{"compound": "tetragonal Ba3HfO5", "space_group": "I4/mcm, No. 140", "method": "DFT-LDA", "bulk elastic modulus [GPa]": 76}